Simulation summary

With PBEsol+DMFT, we obtain for Ir on the Co site (Ir_Co) in Co₂FeSi [Fm-3m, cubic] (1 in 16) a largest screened d-shell local moment in the paramagnetic phase of 2.533 μB and a maximum equal-time d-shell moment of 2.734 μB.

Calculations on Mg substituting for Mn in Hf2Mn3Fe [R-3m] (1 in 12) with PBEsol+DMFT yield a largest screened d-shell local moment in the paramagnetic phase of 0.845 μB and a maximum equal-time d-shell moment of 2.190 μB.

With PBEsol+DMFT, we obtain for a neutral Cu-on-Mn antisite in stannite-type CuMn2InSe4 [I-42m] (32-atom cell) a largest screened d-shell local moment in the paramagnetic phase of 4.786 μB and a maximum equal-time d-shell moment of 4.809 μB.

With PBEsol+DMFT, we obtain for a neutral Rh antisite on the Pt site (Rh_Pt) in Fe₄RhPt [F-43m, cubic] (24-atom cell) a largest screened d-shell local moment in the paramagnetic phase of 2.045 μB and a maximum equal-time d-shell moment of 2.499 μB.

With PBEsol+DMFT, we obtain for the (100) surface of CrFe5Ni6 [C2/m] (6.1 Å film) a largest screened d-shell local moment in the paramagnetic phase of 2.403 μB and a maximum equal-time d-shell moment of 2.678 μB.

Calculations on BaPdO3 [C2/m] with PBEsol+DMFT yield a largest screened d-shell local moment in the paramagnetic phase of 0.000 μB and a maximum equal-time d-shell moment of 1.106 μB.

With PBEsol+DMFT, we obtain for the MnNi₂Cu(100) surface [I4/mmm, tetragonal] (5.4 Å film) a largest screened d-shell local moment in the paramagnetic phase of 3.825 μB and a maximum equal-time d-shell moment of 3.915 μB.

Calculations on the NiGeP₃(010) surface [Cc, monoclinic] (5.3 Å film) with PBEsol+DMFT yield a largest screened d-shell local moment in the paramagnetic phase of 0.084 μB, a maximum equal-time d-shell moment of 0.969 μB and a m*/m_band of 1.112.